Computed values

Boltzmann equation in r2SCAN+rVV10 run on AuSbTe in P-1 (remark: without scattering by electrons; metallic, and in good metals electrons carry most of the heat; the lattice part leaves out scattering by electrons, so may be too high) finished: κL,max/κL,min at 300 K (r2SCAN, BTE) = 3.87, smallest eigenvalue of the κL tensor at 300 K (r2SCAN-BTE) = 1.26 W/(m·K), average κL at 300 K (BTE, r2SCAN) = 2.98 W/(m·K)
Boltzmann equation in r2SCAN run on monoclinic Mg6 S1 Se5 in No. 12 finished: κL,max/κL,min at 300 K (r2SCAN, BTE) = 1.22, smallest eigenvalue of the κL tensor at 300 K (r2SCAN-BTE) = 4.69 W/(m·K), mean phonon Γ/ω (r2SCAN, 300 K) = 3.2 %, orientationally averaged κ_lat at 300 K from r2SCAN = 5.13 W/(m·K)